GGA-PBEsol run on Cu (Fm-3m, cubic), Ga solute atom at the (111) surface, substitutional Ga in the topmost Cu layer midway between close-packed steps (type B, triangular microfacet), Ga–Ga spacing 7.6 Å in the step direction, unreconstructed vicinal (332) with 11.7 Å terraces finished: Δz above the unrelaxed top layer of the terrace = 0.18 angstrom, shortest Ga-Cu interatomic distance = 2.52 angstrom